Relaxed structures from a DFT study of randomly placed Ni vacancies in Ni3Al (Pm-3m); 5.8 per 100 lattice sites, or 8% of the Ni sites, begun with parallel moments

They can include metastable forms, forms that only their symmetry keeps from distorting, and reference structures, such as a clean host or a free molecule. Many lattices were held, and may come from another functional. Learned potentials proposed many of the starting structures, and made any amorphous part.

A periodic cell (52 Al and 144 Ni atoms, net moment 25 μB), relaxed in PBEsol with the lattice free:
196
Lattice="-0.0031 -10.5259 -6.9884 -0.0022 -7.0114 10.4737 -14.015 -0.0042 0.0001" pbc="T T T"
Al -14.008 -10.531 -6.983
Ni -12.253 -10.515 -5.25
Ni -1.733 -10.532 -5.259
Ni -5.277 -10.559 -5.246
Ni -8.767 -10.537 -5.241
Ni -10.492 -8.758 -5.231
Ni -7.021 -8.77 -5.248
Ni -3.516 -8.804 -5.241
Al -3.506 -10.599 -3.568
Al -7.013 -7.025 -3.594
Ni -12.262 -12.302 -3.5
Ni -8.763 -12.321 -3.465
Ni -5.28 -12.306 -3.52
Ni -1.724 -12.291 -3.531
Al -14.005 -10.5 -3.544
Al -10.501 -10.541 -3.495
Al -7.03 -10.539 -3.506
Ni -12.255 -8.761 -3.512
Ni -5.268 -8.782 -3.538
Ni -1.743 -8.781 -3.536
Ni -8.771 -8.749 -3.527
Al -13.962 -7.035 -3.506
Al -10.546 -6.991 -3.492
Al -3.544 -7.025 -3.546
Ni -5.265 -5.278 -3.496
Ni -1.742 -5.265 -3.486
Ni -14.017 -12.285 -1.763
Ni -10.495 -12.292 -1.751
Ni -3.504 -12.27 -1.778
Ni -12.268 -10.528 -1.771
Ni -5.254 -10.502 -1.776
Ni -1.762 -10.525 -1.78
Ni -13.996 -8.77 -1.789
Ni -10.536 -8.754 -1.768
Ni -7 -8.756 -1.782
Ni -3.518 -8.783 -1.796
Ni -8.778 -7.02 -1.78
Ni -5.266 -7.045 -1.79
Ni -1.735 -7.027 -1.781
Ni -10.557 -5.266 -1.769
Ni -6.994 -5.306 -1.772
Ni -3.528 -5.291 -1.75
Ni -13.977 -5.249 -1.765
Ni -8.739 -3.535 -1.762
Ni -7.017 -12.282 -1.749
Ni -8.75 -10.516 -1.747
Ni -12.26 -3.495 -1.743
Ni -1.785 -3.507 -1.742
Al -7.029 -14.061 -0.078
Al -13.98 -7.022 -0.07
Al -6.983 -3.538 -0.053
Al -0.001 -3.459 -0.058
Al -10.484 -14.028 -0.028
Al -3.501 -14.025 0.005
Al -0.014 -14.026 0.012
Ni -12.265 -12.278 -0.001
Ni -8.737 -12.284 -0.033
Ni -5.263 -12.262 -0.007
Ni -1.769 -12.266 -0.006
Al -10.509 -10.524 -0.01
Al -6.957 -10.458 -0.003
Al -3.549 -10.479 -0.014
Al -0.011 -10.528 -0.013
Ni -12.267 -8.781 -0.033
Ni -8.751 -8.754 -0.004
Ni -1.764 -8.771 -0.022
Al -6.969 -7.062 -0.001
Al -3.55 -7.077 -0.018
Al -10.551 -7.013 -0.048
Ni -12.262 -5.251 -0.014
Ni -8.75 -5.287 -0.012
Ni -5.262 -5.292 -0.023
Ni -1.764 -5.273 -0.024
Al -10.488 -3.518 -0.003
Al -3.547 -3.488 -0.001
Ni -8.745 -1.771 -0.012
Ni -5.278 -1.773 -0.008
Ni -1.758 -1.754 0
Ni -12.249 -1.748 -0.01
Al -10.48 -0.003 -0.001
Al -7.02 -0.006 -0.003
Al -3.528 -0.048 0.049
Ni -10.502 -15.767 1.743
Ni -7.016 -15.765 1.725
Ni -8.741 -14.026 1.736
Ni -10.504 -12.284 1.737
Ni -7.008 -12.281 1.743
Ni -12.269 -10.524 1.746
Ni -8.752 -10.526 1.736
Ni -5.258 -10.497 1.748
Ni -1.762 -10.519 1.742
Ni -10.519 -8.756 1.735
Ni -3.519 -8.764 1.749
Ni -0.002 -8.758 1.729
Ni -12.275 -7.004 1.709
Ni -1.744 -7.014 1.72
Ni -14.002 -5.263 1.707
Ni -10.531 -5.266 1.745
Ni -3.503 -5.249 1.721
Ni -12.259 -3.533 1.74
Ni -5.276 -3.504 1.73
Ni -1.733 -3.499 1.716
Ni -14.004 -1.755 1.724
Ni -3.513 -15.779 1.774
Ni -0.009 -15.797 1.778
Ni -12.261 -14.037 1.758
Ni -5.274 -14.026 1.759
Ni -1.764 -14.027 1.776
Ni -3.513 -12.267 1.757
Ni -0.008 -12.285 1.758
Ni -6.999 -8.746 1.769
Ni -8.768 -7.006 1.75
Ni -5.257 -7.023 1.765
Ni -7.015 -5.268 1.767
Ni -8.756 -3.527 1.767
Ni -10.503 -1.781 1.757
Ni -7.017 -1.79 1.751
Al -3.49 -3.461 3.428
Ni -12.251 -15.79 3.512
Ni -8.748 -15.765 3.51
Ni -5.278 -15.78 3.518
Ni -1.767 -15.793 3.521
Al -0.003 -14.072 3.543
Al -10.471 -14.026 3.513
Al -3.561 -14.022 3.546
Ni -12.264 -12.288 3.498
Ni -8.753 -12.284 3.524
Ni -5.267 -12.271 3.519
Ni -1.76 -12.28 3.512
Al -10.515 -10.524 3.486
Al -7.013 -10.508 3.496
Al -3.498 -10.511 3.506
Al -0.009 -10.526 3.497
Ni -12.28 -8.754 3.494
Ni -8.778 -8.754 3.492
Ni -5.256 -8.753 3.497
Ni -1.733 -8.755 3.495
Al -13.979 -6.969 3.483
Al -10.582 -6.989 3.486
Al -3.481 -7.002 3.493
Ni -8.806 -5.268 3.537
Ni -1.729 -5.251 3.478
Ni -5.252 -5.24 3.505
Al -13.961 -3.566 3.487
Al -10.53 -3.549 3.523
Al -7.004 -14.019 3.565
Al -7.017 -6.956 3.556
Al -7.054 -3.566 3.584
Ni -12.243 -14.027 5.25
Ni -1.773 -14.04 5.247
Ni -7.004 -12.265 5.247
Ni -8.763 -10.523 5.25
Ni -10.529 -8.78 5.239
Ni -7.012 -8.749 5.247
Ni -8.8 -7.018 5.235
Ni -5.241 -6.985 5.234
Ni -1.735 -7.011 5.25
Ni -10.551 -5.273 5.239
Ni -3.496 -5.239 5.225
Ni -12.254 -3.523 5.25
Ni -5.254 -3.512 5.229
Ni -1.744 -3.503 5.223
Ni -13.995 -12.301 5.274
Ni -10.529 -12.284 5.254
Ni -3.521 -12.253 5.256
Ni -12.28 -10.548 5.254
Ni -5.258 -10.517 5.262
Ni -1.742 -10.515 5.269
Ni -3.498 -8.769 5.253
Ni -0.002 -8.765 5.267
Ni -12.286 -7.008 5.26
Ni -14.002 -5.27 5.26
Ni -8.776 -12.297 6.948
Al -7.012 -6.949 6.922
Ni -8.768 -5.25 6.922
Al -13.997 -10.513 7.027
Al -10.536 -10.545 6.979
Al -6.966 -10.52 7.026
Al -3.563 -10.521 7.04
Ni -12.271 -8.786 7.009
Ni -8.753 -8.771 6.986
Ni -1.762 -8.771 7.024
Ni -5.261 -8.74 6.997
Al -10.523 -7.022 6.998
Al -3.498 -6.992 6.991
Ni -12.271 -5.267 7
Ni -1.75 -5.26 7.002
Ni -5.258 -5.24 6.968
Al -0.008 -7.056 7.056
Ni -10.505 -8.779 8.726
Ni -6.995 -8.755 8.709
Ni -8.752 -6.995 8.708
Ni -5.266 -7.004 8.731
Ni -3.528 -8.767 8.753
Ni -12.26 -7.031 8.753
Ni -1.763 -7.027 8.764

A periodic cell (52 Al and 144 Ni atoms, net moment 21.8 μB), relaxed in PBEsol with the lattice free:
196
Lattice="-10.4408 -7.0499 -3.4969 -6.9613 3.5355 10.4715 -3.4838 10.5685 -6.9705" pbc="T T T"
Ni -12.176 3.498 -8.752
Ni -10.439 5.266 -8.764
Ni -12.172 1.75 -6.986
Al -13.965 3.45 -6.997
Al -10.436 3.518 -6.987
Ni -12.188 5.25 -6.983
Ni -8.738 5.3 -6.985
Al -7.006 7.041 -7.005
Ni -5.246 8.803 -7
Al -10.543 7.062 -6.938
Ni -10.367 -1.778 -5.261
Ni -6.989 8.816 -5.284
Ni -5.245 10.545 -5.263
Ni -12.133 -0.001 -5.23
Ni -13.924 1.743 -5.233
Ni -10.392 1.752 -5.226
Ni -6.998 1.768 -5.193
Ni -15.653 3.498 -5.237
Ni -12.181 3.503 -5.24
Ni -8.698 3.54 -5.22
Ni -17.375 5.282 -5.237
Ni -13.883 5.273 -5.248
Ni -10.482 5.295 -5.234
Ni -6.975 5.309 -5.222
Ni -8.756 7.07 -5.247
Ni -5.244 7.087 -5.247
Ni -3.497 8.802 -5.25
Al -10.395 -3.514 -3.51
Ni -12.108 -1.758 -3.486
Al -13.896 -0.014 -3.472
Al -10.33 -0.04 -3.546
Al -7.016 0.001 -3.461
Ni -15.656 1.743 -3.488
Ni -12.147 1.741 -3.488
Ni -8.679 1.778 -3.469
Al -13.912 3.5 -3.486
Al -10.443 3.527 -3.483
Al -3.426 3.55 -3.542
Ni -15.632 5.295 -3.495
Ni -12.184 5.261 -3.489
Ni -8.717 5.313 -3.49
Ni -5.215 5.326 -3.488
Al -13.837 7.054 -3.516
Al -10.508 7.057 -3.529
Al -6.937 7.107 -3.502
Al -3.513 7.103 -3.49
Ni -8.709 8.816 -3.503
Al -6.932 10.531 -3.504
Ni -5.264 1.777 -3.411
Al -6.964 3.539 -3.445
Ni -12.209 8.863 -3.372
Ni -10.438 -5.311 -1.75
Ni -5.292 -3.527 -1.788
Ni -10.29 -1.763 -1.751
Ni -7.135 -1.774 -1.768
Ni -8.684 0.066 -1.753
Ni -3.477 1.81 -1.754
Ni -1.713 3.543 -1.769
Ni -8.696 7.056 -1.753
Ni -8.708 -3.583 -1.747
Ni -12.115 -3.522 -1.741
Ni -13.889 -1.763 -1.738
Ni -15.66 -0.005 -1.72
Ni -12.11 -0.019 -1.748
Ni -13.898 1.745 -1.736
Ni -10.44 1.759 -1.74
Ni -15.645 3.524 -1.747
Ni -12.184 3.518 -1.72
Ni -8.706 3.524 -1.731
Ni -5.197 3.556 -1.749
Ni -17.362 5.302 -1.748
Ni -13.935 5.289 -1.737
Ni -10.44 5.29 -1.739
Ni -6.965 5.299 -1.743
Ni -3.458 5.314 -1.744
Ni -15.626 7.027 -1.746
Ni -12.182 7.043 -1.749
Ni -5.222 7.066 -1.733
Ni -10.431 8.793 -1.741
Ni -6.946 8.815 -1.747
Ni -8.699 10.574 -1.74
Ni -5.332 -1.755 -0.073
Al -3.563 -0.006 -0.093
Ni -5.248 1.77 -0.065
Ni -15.667 8.806 -0.095
Ni -12.2 8.807 -0.062
Ni -12.155 -5.302 -0.014
Al -13.882 -3.529 -0.012
Ni -12.098 -1.77 -0.005
Al -13.883 -0.016 0.011
Al -10.378 -0.032 0.03
Al -7.003 -0.005 -0.047
Ni -12.164 1.744 0.021
Ni -15.654 1.767 0.009
Ni -8.696 1.764 0.003
Ni -1.734 1.767 -0.015
Al -13.951 3.547 0.007
Al -10.455 3.527 0.025
Al -6.962 3.509 -0.03
Al -3.447 3.547 0.009
Al -17.349 3.57 -0.005
Ni -19.111 5.294 -0.016
Ni -12.199 5.293 0.015
Ni -8.703 5.287 0.017
Ni -5.218 5.29 0.015
Al -10.438 7.044 0.014
Al -17.372 7.055 -0.045
Al -13.937 7.052 -0.029
Al -6.971 7.051 0.024
Ni -8.704 8.814 0.014
Al -10.481 10.572 -0.049
Al -6.946 10.572 0.011
Ni -8.687 12.338 0.006
Al -10.333 -3.486 0.059
Ni -15.665 -0.02 1.732
Ni -5.253 -0.003 1.701
Ni -3.485 1.747 1.721
Ni -17.414 1.79 1.736
Ni -6.964 1.76 1.738
Ni -19.124 3.54 1.746
Ni -5.219 3.525 1.736
Ni -17.361 5.294 1.727
Ni -13.953 5.304 1.735
Ni -15.66 7.059 1.704
Ni -13.951 8.834 1.707
Ni -10.452 8.822 1.746
Ni -12.196 10.565 1.711
Ni -8.694 10.581 1.741
Ni -10.448 12.325 1.732
Ni -12.118 -3.514 1.758
Ni -13.874 -1.771 1.765
Ni -10.377 -1.732 1.805
Ni -7.061 -1.73 1.755
Ni -12.143 -0.015 1.789
Ni -8.705 0.032 1.811
Ni -13.912 1.746 1.759
Ni -10.452 1.763 1.793
Ni -15.639 3.537 1.767
Ni -12.217 3.529 1.769
Ni -8.706 3.526 1.756
Ni -10.455 5.298 1.779
Ni -6.967 5.286 1.776
Ni -12.2 7.068 1.75
Ni -8.71 7.054 1.788
Ni -6.954 8.81 1.771
Al -17.479 -0.007 3.393
Al -13.891 -3.484 3.509
Ni -15.66 -1.776 3.485
Al -13.906 -0.056 3.52
Ni -15.664 1.713 3.467
Ni -19.127 1.807 3.477
Ni -12.218 1.777 3.521
Ni -5.207 1.755 3.482
Al -17.323 3.544 3.533
Al -10.481 3.533 3.513
Al -6.958 3.513 3.495
Ni -15.649 5.326 3.492
Ni -12.218 5.303 3.503
Ni -8.723 5.283 3.542
Ni -5.202 5.275 3.5
Al -13.933 7.09 3.498
Ni -12.186 8.824 3.495
Ni -8.702 8.832 3.509
Al -10.445 10.593 3.478
Ni -12.114 -1.755 3.598
Al -10.418 0.02 3.618
Al -6.986 0.024 3.55
Ni -8.721 1.777 3.552
Al -13.996 3.531 3.561
Al -7.006 7.05 3.555
Al -10.418 7.059 3.559
Ni -15.65 -3.509 5.215
Ni -17.415 -1.76 5.199
Ni -15.68 -0.035 5.182
Ni -6.965 1.784 5.248
Ni -5.181 3.518 5.242
Ni -6.966 5.258 5.233
Ni -10.432 8.854 5.244
Ni -12.209 0.037 5.265
Ni -14.024 1.76 5.258
Ni -10.481 1.801 5.288
Ni -12.264 3.54 5.287
Ni -8.736 3.53 5.265
Ni -10.485 5.271 5.269
Ni -12.185 7.07 5.262
Ni -15.66 -1.773 6.925
Al -13.997 -0.019 6.923
Al -10.434 -0.018 6.902
Ni -12.28 1.786 7.035
Ni -8.729 1.758 6.961
Al -6.97 3.521 6.985
Ni -8.727 5.283 6.95
Al -10.544 3.535 7.064
Ni -10.487 1.734 8.701
Ni -8.738 3.523 8.714
Al -6.971 3.525 10.442

A periodic cell (52 Al and 144 Ni atoms, net moment 20.6 μB), relaxed in PBEsol with the lattice free:
196
Lattice="-3.5055 10.5168 0.0008 -0.0008 -0.0014 -13.9105 -14.0279 -3.5077 -0.0011" pbc="T T T"
Al -14.004 -3.495 -13.908
Ni -12.269 -1.749 -13.905
Al -10.541 -0.003 -13.91
Al -3.5 -0.014 -13.903
Al -7.01 7.048 -13.877
Ni -8.77 8.77 -13.899
Ni -5.247 8.773 -13.896
Ni -7.02 -1.755 -12.174
Ni -8.792 0 -12.155
Ni -5.26 -0.022 -12.184
Ni -1.736 -0.016 -12.171
Ni -14.024 1.73 -12.15
Ni -10.554 1.731 -12.156
Ni -7.019 1.75 -12.173
Ni -3.501 1.729 -12.192
Ni -15.754 3.496 -12.184
Ni -12.3 3.496 -12.174
Ni -8.788 3.496 -12.175
Ni -5.252 3.497 -12.191
Ni -1.739 3.498 -12.162
Ni -10.533 5.245 -12.173
Ni -3.483 5.242 -12.199
Ni -14.036 5.26 -12.164
Ni -7.013 5.275 -12.184
Ni -12.291 7.005 -12.151
Ni -8.775 7.024 -12.179
Ni -5.228 7.029 -12.19
Ni -3.486 8.777 -12.172
Ni -10.535 -1.752 -12.145
Ni -14.013 -1.746 -12.141
Ni -12.286 -0.044 -12.113
Ni -15.773 7.048 -12.132
Al -3.504 -0.045 -10.473
Al -6.996 7.056 -10.491
Ni -8.762 8.755 -10.452
Ni -5.231 8.781 -10.451
Al -13.986 -3.426 -10.395
Ni -8.781 -1.755 -10.407
Al -14.01 -0.059 -10.353
Al -10.563 -0.087 -10.371
Al -7.013 -0.004 -10.427
Ni -15.755 1.728 -10.4
Ni -12.3 1.704 -10.382
Ni -8.784 1.734 -10.423
Ni -5.253 1.737 -10.438
Ni -1.746 1.753 -10.416
Al -14.034 3.471 -10.388
Al -10.532 3.501 -10.421
Al -7.014 3.503 -10.447
Al -3.513 3.505 -10.444
Ni -15.774 5.291 -10.414
Ni -12.295 5.261 -10.417
Ni -8.757 5.265 -10.43
Ni -5.256 5.263 -10.446
Al -10.519 7.001 -10.426
Al -3.484 7.005 -10.445
Al -14.058 7.085 -10.381
Ni -8.773 -0.029 -8.687
Ni -5.244 -0.009 -8.705
Ni -1.749 0.023 -8.707
Ni -10.53 1.718 -8.684
Ni -7.01 1.76 -8.687
Ni -3.499 1.76 -8.696
Ni -15.798 3.484 -8.689
Ni -12.275 3.495 -8.687
Ni -8.75 3.508 -8.685
Ni -5.262 3.519 -8.69
Ni -1.742 3.503 -8.681
Ni -3.525 5.245 -8.684
Ni -14.037 5.268 -8.688
Ni -10.512 5.269 -8.675
Ni -6.974 5.265 -8.682
Ni -12.277 7.033 -8.682
Ni -8.734 7.004 -8.679
Ni -5.255 6.998 -8.705
Ni -15.788 7.076 -8.656
Ni -6.999 8.744 -8.707
Ni -10.508 8.751 -8.68
Ni -3.506 8.791 -8.692
Ni -12.308 -0.039 -8.638
Ni -8.758 -1.759 -6.968
Al -14.038 0.012 -6.973
Al -10.526 -0.037 -6.963
Al -6.994 -0.005 -6.958
Al -3.501 0.002 -6.96
Al -0.028 0.033 -6.98
Ni -12.293 1.719 -6.97
Ni -8.755 1.749 -6.954
Ni -1.769 1.78 -6.972
Al -14.041 3.472 -6.997
Al -10.519 3.499 -6.958
Ni -15.799 5.25 -6.963
Ni -1.778 5.246 -6.966
Ni -12.278 5.262 -6.957
Al -14.028 7.04 -6.98
Al -3.556 6.973 -6.951
Ni -5.263 8.751 -6.954
Ni -12.296 -1.713 -6.915
Ni -5.254 1.769 -6.945
Al -6.933 3.534 -6.925
Al -3.603 3.55 -6.913
Ni -8.724 5.257 -6.925
Al -10.458 7.001 -6.912
Al -6.987 6.98 -6.914
Ni -8.736 8.745 -6.93
Ni -10.529 -1.756 -5.242
Ni -14.032 -1.74 -5.245
Ni -8.788 0.007 -5.23
Ni -5.246 0.003 -5.213
Ni -1.758 0.007 -5.219
Ni -14.021 1.756 -5.234
Ni -10.554 1.75 -5.229
Ni -6.985 1.762 -5.226
Ni -3.526 1.779 -5.205
Ni -15.791 3.499 -5.208
Ni -12.297 3.491 -5.221
Ni -8.74 3.506 -5.223
Ni -1.769 3.519 -5.225
Ni -14.04 5.243 -5.225
Ni -10.512 5.239 -5.218
Ni -6.966 5.252 -5.205
Ni -3.542 5.262 -5.185
Ni -15.787 7.012 -5.241
Ni -12.252 7.001 -5.231
Ni -5.265 7.006 -5.187
Ni -10.498 8.765 -5.219
Ni -7.017 8.769 -5.205
Ni -3.508 8.757 -5.214
Ni -12.277 -1.758 -3.513
Ni -8.771 -1.751 -3.497
Al -13.983 -0.006 -3.54
Al -10.571 0 -3.535
Al -7.021 0.008 -3.486
Al -0.001 0.004 -3.488
Ni -15.774 1.742 -3.461
Ni -12.292 1.767 -3.48
Ni -8.783 1.755 -3.493
Ni -5.255 1.756 -3.477
Ni -1.755 1.765 -3.47
Al -10.559 3.501 -3.459
Al -6.978 3.502 -3.502
Al -3.539 3.471 -3.469
Ni -12.283 5.246 -3.472
Ni -8.758 5.248 -3.511
Ni -15.773 5.252 -3.458
Ni -5.252 5.265 -3.469
Al -14.027 7.01 -3.498
Al -10.476 7.008 -3.525
Al -7.047 7.018 -3.5
Ni -8.759 8.77 -3.497
Ni -5.26 8.776 -3.467
Al -3.5 0.042 -3.439
Al -14.039 3.506 -3.416
Al -3.458 7.019 -3.418
Ni -14.028 -1.752 -1.758
Ni -10.528 -1.745 -1.763
Ni -12.277 0.004 -1.77
Ni -8.783 0 -1.757
Ni -10.549 1.746 -1.754
Ni -14.03 1.751 -1.759
Ni -1.747 3.487 -1.759
Ni -10.537 5.261 -1.761
Ni -12.27 7.008 -1.76
Ni -10.52 8.76 -1.761
Ni -5.257 0.017 -1.73
Ni -1.764 0.024 -1.731
Ni -7.017 1.754 -1.748
Ni -8.79 3.507 -1.749
Ni -5.266 3.489 -1.75
Ni -3.488 5.226 -1.741
Ni -14.02 5.253 -1.745
Ni -7.013 5.273 -1.738
Ni -15.775 7.007 -1.744
Ni -8.764 7.008 -1.75
Ni -5.242 7.018 -1.728
Ni -7.014 8.776 -1.728
Ni -3.486 8.774 -1.736
Al -14.026 3.494 -0.072
Ni -8.779 -1.75 -0.005
Al -14.019 -0.016 -0.004
Al -7.042 0 -0.005
Ni -15.761 1.74 -0.029
Ni -12.297 1.744 -0.014
Ni -5.254 1.738 -0.022
Ni -1.753 1.741 -0.02
Ni -8.794 1.755 -0.002
Al -10.574 3.498 -0.038
Al -7.02 3.507 -0.005
Al -3.495 3.452 -0.045
Ni -12.286 5.248 -0.022
Ni -15.756 5.256 -0.018
Ni -8.779 5.26 -0.003
Ni -5.242 5.26 -0.003
Al -14.025 7.022 -0.001
Al -10.537 7.011 -0.003
Al -3.441 7.014 -0.046
